First-principles data

The 193Ir Mössbauer spectrum of Ga2Ir2Co2TiHf (P-4m2) was studied in r²SCAN, where its quadrupole splitting (Ir) equals 0.13 mm/s, its field gradient Vzz (Ir) equals 0.82 ×10²¹ V/m² and its field gradient's asymmetry (Ir) equals 0.40.

Within r²SCAN, Al2IrBa (Cmcm) is found to have a quadrupole coupling size (Ir) of 496 MHz and a highest NQR line (Ir) of 248 MHz.

PtGeBi (P213) was studied in r²SCAN, where its field gradient Vzz (Pt) equals 4.66 ×10²¹ V/m² and its field gradient's asymmetry (Pt) equals 0.00.

GaCo4Fe3 (P4/mmm) was studied in r²SCAN + SOC, where its magnetic anisotropy constant equals -0.10 MJ/m³ and its magnetic anisotropy energy equals -0.0084 meV per magnetic atom.

Within r²SCAN with HSE06 band edges, F at the S position in TiCuNaS3 (Pnma) (crystallographic site 4c, frac. coords. [0.09, 0.25, 0.57]) (remark: further charges may be stable) is found to have a zero phonon line (hole capture at charge 0) of 0.70 eV.

Within r²SCAN+rVV10, ThBrCl (P3m1) is found to have a theoretical least direct gap of 0.63 eV.

Free holes in Sr-hardystonite (strontium zinc silicate) was studied in r²SCAN + SOC, where its highest power factor over relaxation time (300 K) equals 6.2 ×10¹⁰ W/(m K² s), its highest power factor over relaxation time (600 K) equals 13 ×10¹⁰ W/(m K² s) and its highest power factor over relaxation time (900 K) equals 16 ×10¹⁰ W/(m K² s).

AgLaSrTe2S (Cmcm) was studied in r²SCAN + SOC, where its undoped Seebeck coefficient (a, 600 K) equals -3 μV/K.